First-principles data

We ran r²SCAN+rVV10 on the band of the symmetric N-C stretch of CH3 bonded to N (3 modes per cell) at the reacting site after the step Ge-O-H* + Hf(NMe2)4 → Ge-O-Hf(NMe2)3* + HNMe2 (earlier: GeCl4 binds at O-H and loses Cl as HCl, then H2O replaces the grafted group's Cl with OH, releasing HCl (three times)) on hydroxylated (101) face of α-cristobalite SiO₂ with 4.9 OH nm⁻² present as single silanols (1.6 nm² supercell) (remark: not checked against measurements; the product may have lower forms) and found that its infrared intensity I⊥ (per cell, field perpendicular to the surface plane) is 180 km/mol.